The (011) surface of CrN (space group Immm) (ending in half a plane of Cr over N) was studied in r2SCAN, where its change in distance of the outermost Cr atoms from the slab midplane on relaxation equals -0.33 Å. A (103)-oriented surface of SrNi₂P₂ (space group I4/mmm) (Ni-terminated, with P beneath) was studied in r2SCAN, where its surface energy equals 0.76 J m-2.